First-principles data

rhombohedral YAl$_{2}$GaO$_{6}$ in R3 by SevenNet-l3i5 (machine-learned potential) -> atomic volume 10.4 Å3/atom